DFT results

When the Ni-Ag-Al compound Ni2AgAl3 (space group P3m1, #156) is calculated with HSE06 hybrid DFT (remark: doubtful: it includes the strain energy of another functional's geometry), the ΔH_f is -0.2 eV per atom.